Within PBEsol+D3, Te (tellurium) [P3₁21] (+2.4% uniaxial strain along [0001]) (remark: doubtful: it relaxed to a cell whose proportions differ from the given one's by over 8%) is found to have an E(ε) − E(0) of 3.513 meV atom⁻¹ and a uniaxial stress σ (positive in tension) of 1.594 GPa. SrTlO3 [Pm-3m] (on the lattice of BaTlO3) was studied in AM05, where its near-Fermi-level density of states (DOS, window half-width ≈ 0.2 eV) equals 0.484 states/eV per atom. Zr₃Ni₄Ge₄ [Immm] was studied in SevenNet-l3i5 (machine-learned potential), where its bulk modulus B equals 157 GPa. Ir4Cu3Al [I4/mmm] was studied in PET-OMAD-S (machine-learned potential), where its single-crystal elastic constant C44 equals 147.1 GPa, its Poisson's ratio (Voigt–Reuss–Hill average) equals 0.339, its longitudinal acoustic velocity (polycrystalline average) equals 4.771 km s⁻¹, its polycrystalline transverse sound velocity equals 2.353 km s⁻¹ and its elastic-constant Debye temperature TD equals 336.0 K. Li₂Cu₂CrTe₄ [C2/m] was studied in PBEsol, where its heat of formation equals -0.35 eV/atom. RuCuZn₂ [Fm3̄m] was studied in LDA, where its near-Fermi-level density of states (DOS, window half-width ≈ 0.2 eV) equals 0.299 states/eV per atom and its Fermi velocity averaged over the Fermi surface equals 6.270 10⁵ m/s. Sr₂PtCd [R3m] was studied in PBEsol, where its heat of formation equals -0.47 eV/atom. Pb₂SnZnS₄ [Pm] (at 8 GPa) was studied in HSE06, where its calculated direct band gap equals 1.736 eV and its hole effective mass (harmonic mean over directions) equals 0.378 m₀.